DFT results

Compound	Space group	System	Method	Remark	Result
InGaZnO4	P2/m	Sn on In's site next to a vacancy of Zn, Ga and Zn ordered in rows, charge 0, spin 1/2, on the In site with 6 O at a mean 2.19 Å, about C1 symmetry, nucleus: Sn with 6 O at 2.02 to 2.15 Å, part of the defect, 4.66 Å from the atom with the most spin	DD-PBE0 on HSE06 geometries	this charge is never the stable one	net spin on the atom (in its Voronoi cell) 0.000 electrons
beta-Si3N4	-	Sb atom occupying a N lattice site (SbN), net charge 0, at the N lattice position having 3 Si atoms 1.73 to 1.74 Å away	DFT-r2SCAN	leaves out electrons in basins with no nucleus	Bader charge of N (mean over 2 atoms 3.3 Å from the defect's centre) -2.31 e; Bader charge of N (one atom 3.6 Å from the defect's centre) -2.31 e; Bader charge of Si (one atom 3.7 Å from the defect's centre) 3.09 e; Bader charge of Si (one atom 4.3 Å from the defect's centre) 3.09 e; Bader charge of N (one atom 4.7 Å from the defect's centre) -2.31 e
wz-AlN with a cation-site B concentration of 4.17%	-	(0001) film, in-plane biaxial strain -1%, a single quasi-random Al46B2N48 configuration	r2SCAN+rVV10	not checked against measurements	lattice constant a 3.052 Å; lattice constant c 4.967 Å
gas-phase reaction SiClF3 → SiF3 + Cl	-	-	rev-vdW-DF2//PBE0-D3(BJ)	-	reaction enthalpy at 298 K 469.0 kJ/mol
bare Mo(110)	-	reaction [O]* + Mo(NMe2)4 → NMe2* + [O]Mo(NMe2)3 (Mo(NMe2)4 = tetrakis(dimethylamido)molybdenum) at a full inhibitor layer of acetic acid (bound by AcOH → C2H3O* + O* + ½ H2; 3.9 per nm²), 1.54 nm² cell, gas at 10 Pa	transition-state theory on r2SCAN+rVV10	not checked against measurements; from a constrained structure, not a true saddle; the adsorbed precursor is ionized, so this holds only at about one per cell; the true top may be higher; with estimated vibrations	log10 of the net rate per site in s⁻¹, ignoring competing reactions (150 °C) -12.0; log10 of the net rate per site in s⁻¹, ignoring competing reactions (250 °C) -10.8; log10 of the net rate per site in s⁻¹, ignoring competing reactions (350 °C) -9.9
conversion of surface-bound SiIOC(CH3)(CHC(CH3)(O)) to surface-bound SiOC(CH3)(CHC(CH3)(O)) plus one I adatom on the silicon-terminated (011) face of MnP-type RhSi (b the shortest axis, c the longest)	-	-	harmonic transition-state theory on RPBE//rev-vdW-DF2	-	log10 of the forward rate constant in s⁻¹ (200 °C) 4.2; log10 of the forward rate constant in s⁻¹ (300 °C) 5.7; log10 of the forward rate constant in s⁻¹ (400 °C) 6.7; log10 of the backward rate constant in s⁻¹ (300 °C, per site at unit coverages) 9.5
the gas-phase protolysis NbF5 + CH3CH(CH3)OH → Nb(CH3CH(CH3)O)F4 + HF	-	-	PW6B95-D3(BJ)//ωB97X-D3(BJ)	the same calculation in ωB97M-V missed its lab check on activation energies	activation enthalpy at 298 K (from separated reactants, singlet path) -7.3 kJ/mol
tetragonal ZrO2	P42/nmc, no. 137	tetragonal structure, in tension along [001], other stresses relaxed	DFT-r2SCAN	not checked against measurements; in r2SCAN an instability sets in before the peak	engineering tensile strain at the peak stress 17.5 %
clean TiN(100)	-	reaction MoO2Cl2 → MoO2Cl* + Cl* at a full inhibitor layer of 1-hexyne (bound by BuCCH → C6H9* + ½ H2; 5.6 per nm²), lateral cell area: 1.78 nm²	rev-vdW-DF2//r2SCAN+rVV10	not checked against measurements	reaction energy (from the separated reactants to the adsorbed products) -2.21 eV
(001)-cut slab of θ-Al2O3 (C2/m) with 6 cationic layers and vacuum on both sides	-	indexed on a 11.8 × 2.9 × 5.6 Å cell, 2×1 cell, with 2 × (O replaced by 2 F) on each face per 34 Å² cell	one-shot HSE06 on r2SCAN+rVV10 orbitals and geometries	not checked against measurements; the k-mesh can miss a band edge	electron affinity (from the bulk band edge, mean of both faces) 4.42 eV
gaseous Hf(OMe)4(CO)	-	name: carbonyltetramethoxohafnium	binary-encounter-Bethe (BEB) theory on Hartree-Fock orbitals with an ωB97M-V threshold	not checked against measurements; Hartree-Fock's electronic state may differ from DFT's	peak total electron-impact ionization cross section 24.0 Å²; electron energy at the peak of the ionization cross section 86 eV
α-cristobalite SiO2(101) with 4.9 F per nm²	-	etch step (*O)3SiF + CF3(g) → (*O)2SiF• + *OCF3 (CF3• breaking the Si-O back bond, from the O side), 1.63 nm² cell	r2SCAN+rVV10	other bonds change too	zero-point correction to the reaction energy (from the separated reactants to the product) 0.04 eV